First-principles data

[rev-vdW-DF2] bare tetragonal SrTiO3(001), TiO2-ended, ordered monolayer of the carboxylic acid C11H5F17O2 (R-COOH → RCOO* + H*, R = 1H,1H,2H,2H-perfluorodecyl, H* on a surface anion), 2.2 molecules per nm², 2 per cell (remark: this kind of calculation missed its lab check): monolayer thickness (top atom of the uncoated surface to top atom of the molecules, excluding H) = 10.6 Å
[HSE06 on r2SCAN geometries] an extra Pb atom in organosilicate glass (SiCOH) with CH2 as a quarter of its bridges, charge 0, mean over cells (remark: not checked against measurements; the glass is a bond-switching model; a lower path may be missing): diffusion barrier for 10 Å of travel starting at the global-minimum site = 1.99 eV